Simulation summary

crystal, case, method, remark, ΔG‡ at 25 °C (maximum rise in G from the reactants or any prior minimum) [kJ/mol], log10(k_Eyring/s⁻¹) per bond at 25 °C with 1 mol/L etchant
Ge-Ge bond cleavage by F⁻ in the germanium cluster model GeH₂(OH)-GeH₃ in water, "3 further explicit waters, etchant at 1 mol/L, associative path", ωB97M-V/C-PCM//B3LYP-D4, this method missed its lab check; ωB97M-V's barriers for Ge and SiGe are far above those from measured etch rates, 106.1, -5.8